First-principles data

| formula | symmetry | case | functional | result |
|---|---|---|---|---|
| GaCuZn₂Se₄ | Pmm2, no. 25 | - | LDA | energy relative to the I4̄2m ordering 40.36 meV atom⁻¹ |
| Ag₄Au₂PtNi | Pm, no. 6 | under biaxial strain of -3% in the (001) plane | CHGNet 0.3.0 (machine-learned potential) | average volume per atom 16.4 Å³/atom |
| MnKFrF₅ | Pmmm, no. 47 | +3.6% shear deformation between [001] and [100] | PBEsol | magnetization M 0.00 μ_B/atom |
| CuNiRh₄ | P3m1, no. 156 | - | r²SCAN | crystallographic density D_x 11.21 g/cm3; mean nearest-neighbour (NN) spacing 2.600 Å; a-axis length 2.671 Å; c-axis lattice parameter 12.79 Å; average Rh-site bond length (12 nearest neighbors) 2.660 Å |
| NaLiNb2S4 | P-3m1 | - | PBEsol | calculated lowest direct band-gap energy E_dir 1.518 eV |
| AlGaInN₃ | I4mm, no. 107 | - | r2SCAN-L | electron effective mass m* 0.51 m₀ |
| WMnP₂ | P6₃/mmc, no. 194 | - | PBEsol+DMFT | long-time d-shell moment in the paramagnet (maximum over sites) 1.484 Bohr magnetons; highest instantaneous on-site magnetic moment of the d electrons 2.332 Bohr magnetons; effective mass enhancement 3.509 |
| In₄Ir | Im3̄m, no. 229 | - | TPSS | average volume per atom 24.6 Å³/atom |
| WV₃CN₂ | Imm2, no. 44 | under biaxial strain of +1.2% in the (010) plane | r²SCAN | DOS near E_F (about ±0.2 eV) 0.578 states/eV per atom; total energy per atom referenced to zero strain 6.352 meV atom⁻¹; half-trace of the in-plane stress tensor (compression negative) 8.420 GPa |
| Bi2Sn3P6 | R3m | on the lattice of Bi2Sn3As6 | PBEsol | calculated energy gap 0.00 eV |
| Pd5Al | Cmmm | - | r²SCAN | average volume per atom 14.6 Å³/atom |
| LiRhCo2C | P4/mmm | - | SevenNet-0 (machine-learned potential) | average volume per atom 11.3 Å³/atom |
| InWO₄ | Cmmm, no. 65 | ε = +2% along [010], all other strain components zero | HSE06 | calculated energy gap 0.00 eV |
| AlS | I4/mmm, no. 139 | - | WC | average volume per atom 17.2 Å³/atom |
| Pt₂Co₆SiGe₃ | P3m1, no. 156 | - | PET-OMat-S (machine-learned potential) | G_H 29.52 GPa; VRH Young's modulus 83.29 GPa; elastic constant C11 256.5 GPa; elastic constant C12 210.2 GPa; elastic constant C13 119.4 GPa; elastic constant C33 142.5 GPa |
| Nb₆C₅N | P3̄1m, no. 162 | under biaxial strain of -1% in the (0001) plane | PET-OMAD-S (machine-learned potential) | average volume per atom 10.7 Å³/atom |
| Ga3Al5Sb7As | R3m | - | PBEsol | average volume per atom 28.2 Å³/atom |
| CaRb₂Cl₂I₂ | I4/mmm, no. 139 | - | rSCAN | average volume per atom 38.3 Å³/atom |
| TiZr₂Te₆ | C2/m, no. 12 | - | HSE06+D3(BJ) | DOS near E_F (about ±0.2 eV) 0.206 states/eV per atom |
| SbF₃ | Ama2, no. 40 | - | HSE06+D3 | calculated lowest direct band-gap energy E_dir 6.110 eV; median optical excitation energy 9.535 eV |
| PtCoMnMg | P4̄2m, no. 111 | under biaxial strain of +2% in the (100) plane | HSE06 | calculated energy gap 0.00 eV |
| LaBaC | P4/nmm, no. 129 | fixed BaLaO cell | MS-B86bl | DOS near E_F (about ±0.2 eV) 1.032 states/eV per atom |
| Ni₃NbGe₂ | P6₃/mmc, no. 194 | - | MACE-MPA-0 (machine-learned potential) | formation energy per atom -0.36 eV/atom |
| Cr₃V₃Ge₂ | R32, no. 155 | - | MACE-MPA-0 (machine-learned potential) | bulk modulus B 200 GPa |